Simulation summary

Cu₂InAlSe₃S [P1, #1] by HSE06 -> calculated lowest direct bandgap 1.63 eV, theoretical density 4.96 g/cc, energy relative to competing phases 23 meV per atom
NdMoBO₆ [P2₁/c, #14] by r2SCAN -> shear modulus 40 GPa, Young's modulus of elasticity 103 GPa